At the r2SCAN level, N_O defect near the interface between amorphous SiO<sub>2</sub> and the amorphous InGaZnO<sub>4</sub> beneath it (0.8 Å deep in the a-InGaZnO<sub>4</sub> layer measured from interface 1, bonded to 1 Ga, 1 In and 1 Si) (remark: one site in one model; shallow levels aren't counted; includes a wider rearrangement of the stack; a more oxidized form may be more stable) shows an equilibrium trap charge state with E<sub>F</sub> at E<sub>v</sub> of a-InGaZnO<sub>4</sub> of 5 e and a charge state of lowest formation energy at the conduction band minimum of amorphous InGaZnO<sub>4</sub> of -1 e.